the gas-phase ligand exchange GaH(CH3)2 + SiH4 → GaH2(CH3) + SiH3CH3
functional: transition-state theory with Eckart tunneling on ωB97M-V//ωB97X-D3(BJ)
remark: not checked against measurements
common logarithm of the limiting high-pressure reaction probability per collision at 100 °C: -21.0
common logarithm of the limiting high-pressure reaction probability per collision at 200 °C: -17.5
common logarithm of the limiting high-pressure reaction probability per collision at 300 °C: -15.2
common logarithm of the limiting high-pressure reaction probability per collision at 400 °C: -13.5

reaction of AlH(CH$_{3}$)$_{2}$ with CH$_{3}$CH$_{2}$OH to form Al(CH$_{3}$CH$_{2}$O)(CH$_{3}$)$_{2}$ and H$_{2}$ in the gas phase
functional: transition-state theory with Eckart tunneling on ωB97M-V//ωB97X-D3(BJ)
remark: this method missed its lab check on rates; overstated, as the saddle lies below the reactants
common logarithm of the limiting high-pressure reaction probability per collision at 100 °C: -1.1
common logarithm of the limiting high-pressure reaction probability per collision at 200 °C: -2.0
common logarithm of the limiting high-pressure reaction probability per collision at 300 °C: -2.6
common logarithm of the limiting high-pressure reaction probability per collision at 400 °C: -3.0

exchange reaction IrCl3(g) + SiH(CH3)3(g) → IrHCl2(g) + SiCl(CH3)3(g)
functional: transition-state theory with Eckart tunneling on ωB97M-V//ωB97X-D3(BJ)
remark: not checked against measurements; in ωB97M-V at 300 °C it's limited by collisions, so only an upper bound; overstated, as the saddle lies below the reactants; strong spin-orbit coupling is left out
common logarithm of the limiting high-pressure reaction probability per collision at 100 °C: 0.0
common logarithm of the limiting high-pressure reaction probability per collision at 200 °C: 0.0
common logarithm of the limiting high-pressure reaction probability per collision at 300 °C: 0.0
common logarithm of the limiting high-pressure reaction probability per collision at 400 °C: 0.0